Computed values

GeMo2O8 (C2/m, No. 12), NM calculation by r2SCAN+U => volume 14.6 Å³ per atom
CrVTe4 (Pmn2_1, No. 31) by r2SCAN+rVV10 => energy of formation -0.44 eV per atom
MgPdInSb3 (Cm) by r2SCAN+rVV10 => energy of formation -0.34 eV per atom
Fe4AlGe2Si4 (I4/mmm, No. 139), NM calculation by r2SCAN => volume 13.3 Å³ per atom
Ti2S (P-62m, No. 189) by r2SCAN => density 4.99 g/cm³, energy above competing phases 158 meV/atom, cohesive energy 5.16 eV/atom, states at Fermi level 0.94 per eV per atom [experimental value: Ti2S (Pnnm): density = 4.8 g/cm³]
TaFe2B4 (Immm, No. 71) by r2SCAN with spin-orbit coupling in second variation => orbital moment of the most magnetic atom in r2SCAN 0.070 μB
BaV3NS4 (Pmmn, No. 59) by r2SCAN => density 4.23 g/cm³, energy above competing phases 67 meV/atom, cohesive energy 5.11 eV/atom
FeCoGe2 (P6/mmm) by r2SCAN => largest atomic moment 2.25 μB, magnetisation 0.41 T, size of the spin polarisation at Fermi level 2 %, lead of parallel spins over the best other order 19 meV per magnetic atom
LiMoO2 (Fd-3m) by r2SCAN+U => bulk modulus 104 GPa
Ir2AsO5 (P2_1/c, No. 14) by r2SCAN+rVV10 => density 9.58 g/cm³, energy above competing phases 87 meV/atom, cohesive energy 5.03 eV/atom, states at Fermi level 0.41 per eV per atom
ZrTi3CrMn3Fe4 (Pm, No. 6), (1 0 -2) slab by r2SCAN => surface energy 2.36 J/m²
KBaLaTi2ReO9 (P3m1, No. 156) by HSE06 => calculated band gap 1.30 eV